| formula | space group | case | theory | mean NN distance [angstrom] | geometric slab thickness excluding atomic radii [angstrom] | minimum interatomic distance [angstrom] |
|---|---|---|---|---|---|---|
| AgCu | R$\bar{3}$m | (11$\bar{2}$0) face, film thickness 4.1 Å | r2SCAN meta-GGA | 2.577 | 2.829 | 2.367 |